Simulation summary

According to r2SCAN+rVV10, AcCsMgTe₃ (P2₁/m) has a formation energy of -1.50 eV atom⁻¹.

According to r2SCAN+rVV10, Br₅HgPbRb (C2/c) has a formation energy of -1.06 eV atom⁻¹.

According to r2SCAN, La6Rh4Ag (Cmcm) has a formation energy of -0.63 eV atom⁻¹.

According to r2SCAN, AlV₁₄ (P4₂/mnm) has a formation energy of 0.00 eV atom⁻¹.

At the r2SCAN+rVV10 level, CeCs₃Ho₂Te₆ (C2/m) shows a formation energy of -1.66 eV atom⁻¹.

According to r2SCAN, GdP₂Y (R3̄m) has a formation energy of -1.83 eV atom⁻¹.

According to r2SCAN+rVV10, Cl₃DyTb (C2/m) has a formation energy of -2.24 eV atom⁻¹.

According to r2SCAN+rVV10, Br₂Cl₄Cs (I4̄2d) has a formation energy of -0.77 eV atom⁻¹.

At the r2SCAN level, LaPdSn₂ (P2₁/m) shows a formation energy of -0.85 eV atom⁻¹.

According to r2SCAN, Co₂InSc₃ (P4/mmm) has a formation energy of -0.41 eV atom⁻¹.

At the r2SCAN level, KC4N3 (P-1) shows a formation energy of 0.09 eV atom⁻¹.

At the r2SCAN level, Ba20Ru11IrO48 (Pm) shows a formation energy of -2.21 eV atom⁻¹.

According to r2SCAN, MnPt₅Zn₄ (P4/mmm) has a formation energy of -0.66 eV atom⁻¹.

According to r2SCAN, Ru2SiB2 (I4/mmm) has a formation energy of -0.46 eV atom⁻¹.

At the r2SCAN level, Ba₃LaNb₃O₁₂ (R3m) shows a formation energy of -3.23 eV atom⁻¹.

At the r2SCAN+rVV10 level, Sb₃Se₂Te₂ (C2/m) shows a formation energy of -0.13 eV atom⁻¹.